NH<sub>2</sub>/H-terminated AlN(10-10) (one NH<sub>2</sub> on each top-layer Al, one H on each top-layer N), surface N atom (bonded to 3 Al, and to Al of the adsorbate; 1.8 Å below the adsorbate-free surface's top heavy atom) beside the adsorbed product of the step N-H* + AlBr3 → N-AlBr2* + HBr, coverage 1.08 per nm² by r²SCAN+rVV10 (remark: the product may have lower forms) → shortest N–Al bond length 1.86 Å, d<sub>max</sub>(N–Al) 1.88 Å, N–Al bond length to the adsorbate 1.94 Å